PbYb2Se4 (Pnma): calculated and measured properties

Density
- expt.: 7.776 g/cm³ (orthorhombic, calculated from X-ray cell)
- calculated, r²SCAN+rVV10: 7.71 g/cm³